Simulation summary

r2SCAN gives Li4BeAs2 in R3m a net magnetization of 0.00 μB per atom.
r2SCAN gives RbSnBr3 in Pnma a net magnetization of 0.00 μB per atom.